[r2SCAN shifted to the HSE06 gap] monoclinic cesium mercury fluoride Cs3HgF6 (P21/c): calculated excess of the optical onset over the energy gap = 0.00 eV, photon energy hν at the 10 per micron onset of direct absorption = 2.18 eV, absorption coefficient at 589 nm from direct transitions = 0.0074 per μm, ideal PCE at 0.5 μm absorber thickness (direct transitions only) = 15.1 %
[DFT (r2SCAN)] orthorhombic Mg2ZrPd2 intermetallic (Cmmm): ε1 at 633 nm = -6.9, imaginary relative permittivity (2nk) at 633 nm = 11
[DFT (r2SCAN)] Mg2PdAl6 (P-3m1): density of states at the Fermi energy = 0.31 per eV per atom
[r2SCAN+U] rhombohedral sodium copper iron oxide Na4Cu3FeO8 (R-3m): energy separation to the next valence band of the same spin = 0.00 eV
[DFT (r2SCAN)] tetragonal MnPtZn2 intermetallic (I4/mmm): principal EFG component Vzz at the Mn site = 5.83 ×10²¹ V/m², EFG asymmetry parameter η at the Mn site = 0.06, magnitude of the Mn quadrupole coupling constant = 46.6 MHz, highest nuclear quadrupole resonance frequency of manganese = 14.0 MHz, principal EFG component Vzz at the Zn site = -3.11 ×10²¹ V/m², EFG asymmetry parameter η at the Zn site = 0.18
[r2SCAN+U] tetragonal lead cobalt vanadium oxide PbCo2V2O8 (I41cd): average Bader volume per Pb atom = 21.4 Å3, average Bader volume per Co atom = 8.9 Å3, average Bader volume per V atom = 7.4 Å3, average Bader volume per O atom = 13.5 Å3
[r2SCAN+rVV10] trigonal CuSBr (P-3m1): bare plasma frequency ωpl = 2.16 eV, root-mean-square Fermi velocity = 3.44 ×10⁵ m/s, resistivity–mean free path product (ρλ) = 37.8 ×10⁻¹⁶ Ω m², ħω_p,min = 1.44 eV, maximum plasma energy ħω_p = 2.44 eV, ρ × λ (best axis) = 30.8 ×10⁻¹⁶ Ω m²
[DFT (r2SCAN)] TlSr4Al2O9 (I4/mmm): cell volume per atom = 13.2 Å3/atom
[DFT (r2SCAN)] tetragonal scandium rhodium germanide ScRh2Ge (I4/mmm): reflectivity at 450 nm = 46 %, reflectivity at 550 nm = 47 %, reflectivity at 633 nm = 50 %, reflectivity at 650 nm = 51 %
[DFT (r2SCAN)] monoclinic zirconium nickel silicide Zr2Ni2Si (C2/c): ε2^inter(0.5 eV) = 91, ε2^inter(0.75 eV) = 55, ε2^inter(1 eV) = 40, ε2^inter(1.25 eV) = 31, ε2^inter(1.5 eV) = 27, ε2^inter(2 eV) = 16
[DFT (r2SCAN)] NdNi12B6 (Cmc21): Nd 5d contribution to N(EF) in states per eV per Nd atom = 0.48, Ni 3d contribution to N(EF) in states per eV per Ni atom = 0.48, B 2p contribution to N(EF) in states per eV per B atom = 0.25
[r2SCAN + spin-orbit coupling] orthorhombic potassium copper fluoride K2CuF4 (Cmce): Cu orbital moment for magnetization along the a axis = 0.037 μB, orbital moment per Cu atom (M ∥ c) = 0.061 μB
[r2SCAN+U+rVV10] trigonal ordered K0.5Li0.5FeBr4 (P-3): average QTAIM charge of K = 0.90 e, average QTAIM charge of Li = 0.91 e, average QTAIM charge of Fe = 1.42 e, average QTAIM charge of Br = -0.58 e
[DFT (r2SCAN)] Ca8Pt2Sn (C2/m): ε1 at 633 nm = -3.7, imaginary relative permittivity (2nk) at 633 nm = 13
[DFT (r2SCAN)] Ca2MoN3 (C2/c): cell volume per atom = 14.5 Å3/atom
[DFT (r2SCAN)] HfZrMoPt (F-43m): reflectivity at 450 nm = 50 %, reflectivity at 550 nm = 54 %, reflectivity at 633 nm = 59 %, reflectivity at 650 nm = 59 %
[r2SCAN+rVV10] TlLaTiO4 (P4/nmm): principal EFG component Vzz at the Tl site = 11.6 ×10²¹ V/m², EFG asymmetry parameter η at the Tl site = 0.00, principal EFG component Vzz at the La site = -14.3 ×10²¹ V/m², EFG asymmetry parameter η at the La site = 0.00, magnitude of the La quadrupole coupling constant = 71.1 MHz, highest nuclear quadrupole resonance frequency of lanthanum = 15.2 MHz
[r2SCAN+U] CrSbO5 (C2/c): magnitude of the Sb quadrupole coupling constant = 176 MHz, highest nuclear quadrupole resonance frequency of antimony = 51.3 MHz
[DFT (r2SCAN)] tetragonal lanthanum ruthenium silver carbide La2RuAgC (P4/mmm): average QTAIM charge of La = 1.51 e, average QTAIM charge of Ru = -0.53 e, average QTAIM charge of Ag = -1.04 e, average QTAIM charge of C = -1.45 e
[DFT (r2SCAN)] monoclinic Sr8Pt2In intermetallic (C2/m): dNN(Sr–Pt) = 3.15 Å, dNN(Sr–In) = 3.51 Å
[r2SCAN+rVV10] tetragonal CaIn2Bi2 intermetallic (I4/mmm): centroid of the occupied Bi 6p PDOS (EF = 0) = -2.11 eV
[DFT (r2SCAN)] orthorhombic HfZr2IrAu2Al3 (Amm2): density of states at the Fermi energy = 0.44 per eV per atom
[DFT (r2SCAN)] tetragonal LaSc2Pd3 intermetallic (P4/mmm): volume-normalized absorption cross section of a small nanosphere in water (400–700 nm) = 26 μm²/μm³, volume-normalized absorption cross section of a small nanosphere in water (700–1350 nm) = 6.1 μm²/μm³
[DFT (r2SCAN)] trigonal Y2MgZn6 intermetallic (P-3m1) (remark: elastically unstable): mass density = 5.88 g/cm3